Simulation summary

orthorhombic Mg<sub>2</sub>ZrO<sub>4</sub> [Pbam] by rigid-ion Morse (force field) -> lowest optical phonon frequency at Γ (imaginary shown as negative) 40.37 1/cm
InGa2AlP4 [P3m1] by GGA-PBEsol (remark: without LO-TO splitting) -> highest phonon wavenumber at q = 0 (without LO–TO splitting) 441 1/cm
trigonal Ta<sub>2</sub>NbV<sub>3</sub>C<sub>3</sub> [P3m1] by WC (remark: doubtful: the average over energy may be far from the value at the Fermi level itself, and can even change the other way) -> electronic density of states near the Fermi level (within about 0.2 eV) 0.417 states/eV per atom
orthorhombic SbSeCl [Cmc2<sub>1</sub>] by LDA -> calculated bandgap energy 0.6 eV
monoclinic InGaS<sub>2</sub> [P2<sub>1</sub>/m], (010) biaxial strain, ε = +0.8% by HSE -> atomic volume 30 Å3/atom
rhombohedral mercury(II) hexafluorosilicate [R-3], with the lattice vectors of HgGeF<sub>6</sub> by PET-MAD-S 1.6 (machine-learned potential) -> lowest optical phonon frequency at Γ (imaginary shown as negative) 89.03 1/cm
tetragonal YZrBi [I4/mmm] by GGA-PBEsol -> formation enthalpy -0.7 eV per atom
hexagonal TiNi<sub>6</sub>P<sub>4</sub> [P-6m2] by TPSS (remark: doubtful: it includes the strain energy of another functional's geometry) -> formation enthalpy -0.6 eV per atom